DFT results

1. ZrPdGa (P63/mmc): revTPSS density of states N(E) averaged over approximately E_F ± 0.2 eV 0.544 states/eV per atom
2. YbRuIn2 (Cmcm), cell parameters taken from YbNiIn2: r2SCAN (remark: doubtful) density of states N(E) averaged over approximately E_F ± 0.2 eV 1.452 states/eV per atom
3. SrPbZnSb2 (Cmc21), cell parameters taken from SrSnZnSb2: TPSS density of states N(E) averaged over approximately E_F ± 0.2 eV 0.072 states/eV per atom
4. Ga3Al2N2Sb3 (Cm), cell parameters taken from Ga3Al2N2As3: TASK density of states N(E) averaged over approximately E_F ± 0.2 eV 0.051 states/eV per atom
5. Cr3Fe (Cmcm), biaxially strained by -1.6% in the (001) plane: MVS (remark: doubtful: the cells may be in different spin or electronic states, so their differences needn't come from the stated change) density of states N(E) averaged over approximately E_F ± 0.2 eV 0.671 states/eV per atom
6. TaNbSi3C5 (P3m1), uniaxial [1-100] strain of +2%, laterally clamped: BEEF-vdW density of states N(E) averaged over approximately E_F ± 0.2 eV 0.345 states/eV per atom, strain energy 5.545 meV atom⁻¹, axial stress under uniaxial loading (tensile positive) 7.457 GPa
7. TaMoNiAl (F-43m): HSE06 density of states N(E) averaged over approximately E_F ± 0.2 eV 0.052 states/eV per atom
8. TiNbMo5 (Fmm2): PBEsol density of states N(E) averaged over approximately E_F ± 0.2 eV 0.818 states/eV per atom
9. TiCo3 (I4/mmm): r²SCAN+SOC (remark: doubtful) density of states N(E) averaged over approximately E_F ± 0.2 eV 0.837 states/eV per atom, maximum spin magnetic moment on a single atom 1.562 μB, magnitude of the largest atomic orbital magnetic moment 0.065 μB
10. CoNi4 (I4/m): PBEsol density of states N(E) averaged over approximately E_F ± 0.2 eV 1.319 states/eV per atom, degree of spin polarisation around E_F -74.78 %, maximum spin magnetic moment on a single atom 1.708 μB
11. ZrTiFe2Ir2Si2 (P-4m2): LDA density of states N(E) averaged over approximately E_F ± 0.2 eV 0.484 states/eV per atom
12. ordered Hf0.4Ti0.6N (I4/mmm): PBEsol density of states N(E) averaged over approximately E_F ± 0.2 eV 0.381 states/eV per atom
13. Au5Zn3 (P4/mmm), at 20 GPa: HISS density of states N(E) averaged over approximately E_F ± 0.2 eV 0.165 states/eV per atom
14. CrTiTaC3 (Imm2): r2SCAN density of states N(E) averaged over approximately E_F ± 0.2 eV 0.286 states/eV per atom, degree of spin polarisation around E_F 36.82 %, maximum spin magnetic moment on a single atom 2.451 μB
15. IrNi3Si2 (P-6m2): rSCAN density of states N(E) averaged over approximately E_F ± 0.2 eV 0.545 states/eV per atom
16. beta-zirconium monosilicide (Cmcm), -3% strain applied along the [001] axis: r2SCAN density of states N(E) averaged over approximately E_F ± 0.2 eV 0.244 states/eV per atom, ⟨v_F⟩ 5.295 10⁵ m/s, strain energy 10.47 meV atom⁻¹, axial stress under uniaxial loading (tensile positive) -6.472 GPa